C7H17Cl2F3N2O4Pt (P-1); r²SCAN+rVV10; volume: 9.5 Å^3/atom
Ga$_{4}$Cu$_{2}$Zr$_{3}$ (C2/m, monoclinic); r²SCAN; electronic DOS at the Fermi energy: 0.38 per eV per atom